DFT results

formula	case	theory	remark	result
Ir(111), with a quarter layer of O in fcc hollows (2×2)	Si atom (in HISi; bonded to H and I, and to O and Ir of the surface) of reacted SiH2I2 (split into HISi (on Ir and O), OH (with O from the slab, with no bond to the surface) and I (on Ir)), coverage 0.98 per nm²	PBEsol ΔSCF on r²SCAN+rVV10 geometries	its lab check passed, but had no case like this; other products may be lower	Si 2p3/2 binding energy (referenced to the Fermi level, calibrated to one measured line) 100.39 eV
amorphous Al2O3 with 7.2 F atoms/nm²	F atom (bonded to Al of the surface; one of 2 alike) of reacted NF3 (split into NO (with O from the slab, with no bond to the surface) and 3 × F (on Al)), at a coverage of 0.90/nm²	r²SCAN on r²SCAN+rVV10 geometries	one small patch, and a learned potential made the glass; the surface is metastable, as it has a lower form; other products may be lower; less sure, as electrons probably drifted into a level that the hole pulls down	Q_Bader of F (final state, incl. core-hole charge) -0.01 e; adsorbate Bader electron gain in the core-hole state (overstates charge transfer) 0.21